According to rev-vdW-DF2, the band of the umbrella of CH3 bonded to Al (one mode per cell) at the reacting site after the step AlMe3 → AlMe2* + Me* on bare molybdenum (110) substrate (A$_{cell}$ = 1.1 nm²) (remark: not checked against measurements; the product may have lower forms) has an infrared intensity (per cell, field normal to the surface) of 2.0 km/mol.
At the RPBE ΔSCF on r2SCAN+rVV10 geometries level, a surface Ru atom (bonded to H and 9 Ru, and to C of the adsorbate; level with the adsorbate-free surface's top heavy atom; one of 4 alike) beside intact adsorbed HfCp2Me2 on bare Ru(0001) (coverage 0.99 per nm²) (remark: its lab check passed, but had no case like this; partly dissociated, with a bond stretched by over 18%) shows a core-level Ru 3d5/2 binding energy (from the Fermi level, calibrated to one measured line) of 279.75 eV and a core-level Ru 3d5/2 binding-energy shift (relative to the substrate's own line) of -0.25 eV.
According to r2SCAN+rVV10//rev-vdW-DF2, the reaction CoCp(CO)2(g) + 2 SiH4(g) → CoSi2(s) + CH3CCH(g) + C2H2(g) + 2 CO(g) + 7/2 H2(g) (remark: this method missed its lab check, putting depositions too far uphill) has an electronic reaction energy of 3.51 eV, a reaction free energy with each gas at 1 bar (200 °C) of 0.31 eV, a reaction free energy with each gas at 1 bar (300 °C) of -0.29 eV and a reaction free energy with each gas at 1 bar (400 °C) of -0.91 eV.
According to r2SCAN ΔSCF on r2SCAN+rVV10 geometries, a C atom (in C12H29N3Ta; bonded to 2 H, N and C; one of 4 alike) of the adsorbed product of the step O-H* + Ta(NtBu)(NEt2)3 → O-Ta(NtBu)(NEt2)2* + HNEt2 on hydroxylated (0001) surface of α-Al$_2$O$_3$ with a bridging OH density of 15.3 nm⁻² (adsorbate coverage of 0.73 per nm²) (remark: its lab check passed, but had no case like this; the product may have lower forms) has a core-level C 1s binding energy (from the vacuum level of the adsorbate-free surface, calibrated to one measured line) of 289.25 eV.
According to rev-vdW-DF2, adsorbed ZrF$_4$ on the Al-terminated ZrAl$_3$(110) slab in the D0₂₃ structure has a shortest bond from adsorbate Zr to surface Zr of 2.92 Å, a shortest bond from adsorbate Zr to surface Al of 3.02 Å, a shortest bond from adsorbate F to surface Al of 1.91 Å and a longest Zr-F bond length within the adsorbate of 2.11 Å.
According to ωB97X-D3(BJ), the transition state of the gas-phase ligand exchange RuOF4 + SiCl4 → RuOClF3 + SiCl3F (singlet path) has a magnitude of the imaginary frequency of 134 cm-1 and a total Hirshfeld charge on the first reactant's atoms of -0.09 e.
According to LAK on r2SCAN geometries, a Ga atom (bonded to 4 O; 3.52 Å from the defect) at an O vacancy (charge 0; the missing O was bonded to 1 Ga and 3 Zn; nearest metals Zn at 1.7 Å, Zn at 1.8 Å, Zn at 1.9 Å, Ga at 3.0 Å and Zn at 3.2 Å) in Ga-Zn-O in the amorphous phase (Ga:Zn at. ratio 1:2) (remark: such values missed their lab check; a learned potential made the glass; includes a lasting rearrangement of the glass) has a quadrupole coupling C_Q of ⁷¹Ga of 11.0 MHz.
At the RPBE ΔSCF on r2SCAN+rVV10 geometries level, a surface W atom (bonded to H and 10 W; level with the adsorbate-free surface's top heavy atom; one of 2 alike) beside the adsorbed product of the step H2O → OH* + H* (H2O dissociates at a bond to H) on bare W(110) slab (adsorbate coverage of 0.88 per nm²) (remark: its lab check passed, but had no case like this; the product may have lower forms) shows a core-level W 4f7/2 binding energy (from the Fermi level, calibrated to one measured line) of 31.18 eV and a core-level W 4f7/2 binding-energy shift (relative to the substrate's own line) of -0.21 eV.
At the PBEsol ΔSCF on r2SCAN+rVV10 geometries level, a C atom (in C6H18HfN3; bonded to 3 H and N; C-N 1.47 Å; one of 5 alike) of the adsorbed product of the step Hf(NMe2)4 → Hf(NMe2)3* + NMe2* on bare Rh(111) slab (adsorbate coverage of 1.01 per nm²) (remark: not checked against measurements; the product may have lower forms) shows a core-level C 1s binding-energy shift (relative to C bonded to 3 H and N in gaseous Hf(NMe2)4, a mean over 8 such atoms, after adding the adsorbate-free surface's work function) of -0.36 eV.
According to RPBE on r2SCAN geometries, Ag on Ni's site in amorphous Ni60Nb40 (mean over sites) (remark: not checked against measurements; a learned potential made the glass; only 2 sites gave a value) has a substitution energy (against bulk Ag and bulk Ni) of 1.58 eV.
At the harmonic transition-state theory on optB88-vdW//rev-vdW-DF2 level, the reaction NH* → H* + N* on Pt(111) (remark: the same calculation in rev-vdW-DF2 missed its lab check on barriers) shows a log10 of the forward rate constant in s⁻¹ (200 °C) of 0.5, a log10 of the forward rate constant in s⁻¹ (300 °C) of 2.8, a log10 of the forward rate constant in s⁻¹ (400 °C) of 4.4 and a log10 of the backward rate constant in s⁻¹ (300 °C, per site at unit coverages) of 4.8.
According to r2SCAN+rVV10, the reaction O-H* + AlCl3 → O-AlCl2* + HCl (first ligand exchange) on hydroxylated monoclinic ZrO2(-111), with 2.3 terminal OH, 2.3 bridging OH and 2.3 H2O per nm² (1.33 nm² cell) (remark: includes a rearrangement of the surface) has a zero-point correction to the adsorption energy before reaction of 0.01 eV.
At the LAK on r2SCAN geometries level, an In atom (bonded to 6 O at 2.09 to 2.37 Å) in In-Zn-O in the amorphous phase (In:Zn at. ratio 1:3) (defect-free quenched configuration #6) (remark: such values missed their lab check, which had only other elements; a learned potential made the glass; the sign means little, as η is near 1) shows a quadrupole coupling C_Q of ¹¹⁵In of 225 MHz.
According to LAK on r2SCAN geometries, an O atom (bonded to 1 In and 2 Ga; 3.22 Å from the defect) at an O vacancy holding one H (charge +1; as H on metal; the missing O was bonded to 4 In; nearest metals In at 2.0 Å, In at 2.2 Å, In at 2.2 Å, In at 2.3 Å and Ga at 3.3 Å) in amorphous phase of In-Ga-Zn-O with 3:2:1 cation stoichiometry (remark: such values missed their lab check; a learned potential made the glass) has a quadrupole coupling C_Q of ¹⁷O of 3.88 MHz.
At the LAK on r2SCAN geometries level, a Ga atom (bonded to 4 O at 1.82 to 1.88 Å) (the 3rd highest in coupling of 4 such) in Ga-Zn-O in the amorphous phase (Ga:Zn at. ratio 2:1) (defect-free quenched configuration #3) (remark: such values missed their lab check; a learned potential made the glass) shows a quadrupole coupling C_Q of ⁷¹Ga of -13.1 MHz.
According to r2SCAN+rVV10 on rev-vdW-DF2 geometries, an ordered monolayer of the amine C4H11N (R-NH2 → RNH2*, R = butyl) on unmodified MgO (100) surface (3.79 × 10¹⁴ molecules/cm², 1 per cell) (remark: this kind of calculation missed its lab check; such changes were mostly too negative) has a change in work function on coating (the step in the vacuum level, with no band bending) of -1.59 eV.